DFT results

| Compound | Symmetry | Case | Functional | Remark | Result |
|---|---|---|---|---|---|
| ZnInGaO4 | R3m | As_Ga, ordered structure, charge state +2, phonon-carrier scattering neglected, defect concentration 1×10²⁰ cm⁻³, directionally averaged | r2SCAN + T-matrix and Boltzmann transport | this method missed its lab check on dopants that give free carriers; the defect's scattering is probably a little low; the real, disordered material conducts heat much less well | lattice thermal conductivity at 300 K (with only the defect's force-constant change) 22.4 W/(m K) |
| SiO2(101) (α-cristobalite, single SiOH: 4.9 nm⁻²) | - | Al atom (bonded to 3 O, and to O of the surface) of intact adsorbed Al(OiPr)3, coverage = 0.61/nm2 | HSE06 ΔSCF on r2SCAN+rVV10 geometries | its lab check passed, but had no case like this; its calibration, in a metal, may not carry over | core-level Al 2p3/2 binding energy (from the vacuum level of the adsorbate-free surface, calibrated to one measured line) 79.46 eV |
| gaseous Ru(allyl)Cl(CO)⁻ | - | anion of: (allyl)(carbonyl)chlororuthenium | ωB97M-V//ωB97X-D3(BJ) | - | ground-state spin multiplicity 2 |
| the reaction Mo(PF2)(PF3)2* → Mo(PF3)2* + PF2* on Mo(110) | - | - | harmonic transition-state theory on optB88-vdW//rev-vdW-DF2 | the same calculation in rev-vdW-DF2 missed its lab check on barriers | log10 of the forward rate constant in s⁻¹ (200 °C) 8.1; log10 of the forward rate constant in s⁻¹ (300 °C) 8.9; log10 of the forward rate constant in s⁻¹ (400 °C) 9.5; log10 of the backward rate constant in s⁻¹ (300 °C, per site at unit coverages) 0.0 |
| wurtzite GaN with Sc on 12.5% of the cation sites | - | stress-free, one quasi-random Ga42Sc6N48 cell | r2SCAN+rVV10 | - | effective coordination number of Ga 4.0; mean bond length of Ga 1.950 Å; effective coordination number of Sc 4.0; mean bond length of Sc 2.065 Å; effective coordination number of N 4.0; mean bond length of N 1.961 Å |
| amorphous-phase Si4O5N2 | - | one CH4 molecule, most favorable site in one cell, center to nearest glass atom 2.53 Å before insertion, shortest contact after insertion 2.20 Å for H–O, no thermal motion | r2SCAN+rVV10 | a learned potential made the glass | harmonic wavenumber of the guest with the glass held still (13th highest mode) 240 cm-1; harmonic wavenumber of the guest with the glass held still (14th highest mode) 170 cm-1; harmonic wavenumber of the guest with the glass held still (15th highest mode) 140 cm-1 |
| amorphous ternary oxide containing indium and gallium in a mole ratio of 1 to 5 | - | Ga atom (bonded to 4 O at 1.83 to 1.95 Å), defect-free, melt-quenched sample 2 | r2SCAN | such values missed their lab check; a learned potential made the glass | quadrupole coupling C_Q of ⁷¹Ga 21.8 MHz; field-gradient asymmetry η 0.62 |
| ferroelectric orthorhombic HfO2 | - | B_O, Wyckoff 4a site, coordinated by 3 Hf and 1 O, mean neighbour distance 2.21 Å | DD-RSH-CAM | - | highest stable charge 5 e; lowest stable charge -3 e |
| the gas-phase dissociation GeMe3(Me-amd) → GeMe2(Me-amd) + CH3 | - | Me-amd: N,N'-dimethylacetamidinato | PBE0-D3(BJ)//ωB97X-D3(BJ) | not checked against measurements | bond dissociation energy at 0 K 3.30 eV |
| W on Ta's site in amorphous Cu50Ta50 | - | mean over sites | RPBE on r2SCAN geometries | not checked against measurements; a learned potential made the glass; some hops don't start from their lowest state; only 2 sites gave a value; sites were chosen for an easy hop of the host's atom | binding energy to a neighbouring Ta vacancy (positive if they attract) -0.34 eV; barrier to hop into a neighbouring Ta vacancy 0.71 eV |
| Re | P63/mmc | 1/3[-1-123](11-22) slip | r2SCAN | not checked against measurements | unstable stacking fault energy (relaxed only along the normal) 2969 mJ/m²; fraction of the slip at the energy's maximum (relaxed only along the normal) 0.69; greatest restoring stress (relaxed only along the normal) 29.42 GPa |
| gaseous FeCl(CO) | - | name: carbonylchloroiron | ωB97M-V//ωB97X-D3(BJ) | - | ground-state spin multiplicity 4 |
| gas-phase ion-pair formation e⁻ + SiHMeCl → SiHMe⁺ + Cl⁻ + e⁻ | - | - | r2SCAN-D4//ωB97X-D3(BJ) | not checked against measurements | thermochemical threshold energy at 0 K 8.60 eV |
| dimerized 2×1 (100) surface of Si0.5Ge0.5 with one hydrogen atom chemisorbed on each dimer atom | - | band of the symmetric N-C stretch of CH3 bonded to N (mixed with the rock of CH3 bonded to N; 3 modes per cell) at the reacting site after the step Si-H* + Hf(NMe2)4 → Si-Hf(NMe2)3* + HNMe2, lateral cell size 1.2 nm² | rev-vdW-DF2 | one random arrangement of the alloy; the product may have lower forms | mean length of the stretching bonds 1.455 Å |
| dimerized Si(100)-(2×1) surface saturated with one H atom per dimer atom | - | reaction Si-H* + HfI4 → Si-I* + HfHI3, cell footprint 1.18 nm², gas pressure set to 10 Pa | transition-state theory on rev-vdW-DF2//r2SCAN+rVV10 | this method missed its lab check on sticking probabilities | log10 of the net rate per site in s⁻¹, ignoring competing reactions (150 °C) -8.4; log10 of the net rate per site in s⁻¹, ignoring competing reactions (250 °C) -7.1; log10 of the net rate per site in s⁻¹, ignoring competing reactions (350 °C) -6.2; log10 of the net rate per site in s⁻¹, ignoring competing reactions (450 °C) -5.6 |
| Ti_Hf in a stack of (010)-oriented m-HfO2 between (001)-oriented TiN electrodes with an O excess of 3.7 nm⁻² | - | in m-HfO2, 3.2 Å from the outermost atomic plane of the electrode at interface 1, coordinated by 6 O, 9.4×10¹³ cm⁻² | r2SCAN | one site in one model; not checked against measurements | formation energy at the electrode's Fermi level (against hcp Ti and hcp Hf) 1.29 eV |
| gas-phase reaction NiCl2 + H2 → NiHCl + HCl | - | - | transition-state theory on ωB97M(2)//ωB97M-V | not checked against measurements; the saddle lies below the separated products; the program warned about an electronic state; oxidative addition wasn't searched | log10 of the rate per molecule in s⁻¹ under 100 Pa of the co-reactant (200 °C) -7.2; log10 of the rate per molecule in s⁻¹ under 100 Pa of the co-reactant (300 °C) -4.9; log10 of the rate per molecule in s⁻¹ under 100 Pa of the co-reactant (400 °C) -3.4 |
| pristine Ru(0001) | - | HfCl4 adsorbed on a full inhibitor layer of benzenethiol (bound by PhSH → C6H5* + S* + ½ H2; 1.9 per nm²), less one molecule per cell,, lateral cell area: 1.57 nm² | transition-state theory on rev-vdW-DF2//r2SCAN+rVV10 | not checked against measurements; with estimated vibrations | Arrhenius activation energy of molecular desorption (250 °C) 2.30 eV; log10 of the rate constant of molecular desorption in s⁻¹ (150 °C) -9.8; log10 of the rate constant of molecular desorption in s⁻¹ (250 °C) -4.5; log10 of the rate constant of molecular desorption in s⁻¹ (350 °C) -1.0 |
| Cl⁺ fragment ion production via e⁻ + SO2Cl2 → SO2Cl + Cl⁺ + 2e⁻ in the gas phase | - | - | r2SCAN-D4//ωB97X-D3(BJ) | not checked against measurements | thermochemical threshold energy at 0 K 15.52 eV |
| homogeneous gas reaction Al(CH3)2Cl + SiF2 → Al(SiClF2)(CH3)2 (bond insertion) | - | - | ωB97X-D3(BJ) | - | Al-Cl distance (broken bond, in the product) 3.69 Å; Al-Cl Mayer bond order (broken bond, in the product) 0.05; Al-Si distance (new bond in the product) 2.45 Å; Al-Si Mayer bond order (new bond in the product) 0.84; Si-Cl distance (new bond in the product) 2.06 Å; Si-Cl Mayer bond order (new bond in the product) 1.13 |
| zincblende BP | - | Fe_B | G0W0 from r2SCAN + r2SCAN relaxation energies | less sure for a partly filled d or f shell; not converged with the cell's size; not checked against measurements | transition level above valence band (+1/0) 0.91 eV; transition level above valence band (0/-1) 1.95 eV |
| an O vacancy in a stack of amorphous Al2O3 between W(110) electrodes | - | 3.7 Å from the electrode's outer plane at interface 1, in the amorphous Al2O3, at a site bonded to 3 Al, 8.8×10¹³ per cm² | HSE06 | one site in one model; not checked against measurements | formation energy at the electrode's Fermi level (against O2 molecules) 6.23 eV; scavenging energy to move this site's O into the electrode (negative if favourable) (between the electrode's inner atoms) 6.94 eV |
| bare Ir(111) surface | - | S atom (bonded to H and C, and to Ir of the surface) of intact adsorbed EtSH, coverage = 0.98/nm2 | r2SCAN+rVV10 | - | bond length S-H 1.35 Å; bond length S-C 1.84 Å; bond length S-Ir (to the surface) 2.31 Å; height above the adsorbate-free surface's top heavy atom 2.4 Å |
| hydroxylated monoclinic ZrO2(-111) surface (4.5 bridging OH/nm²) | - | Si atom (bonded to 2 N and 2 C) of intact adsorbed SiMe2(NMe2)2, coverage = 0.75/nm2 | r2SCAN on r2SCAN+rVV10 geometries | a bond of the surface opens | Bader charge of Si (ground state) 2.90 e; Bader charge of Si (with the core hole, counting its charge) 2.28 e; adsorbate's gain of Bader electrons with the core hole (which overstates the charge transfer) 0.14 |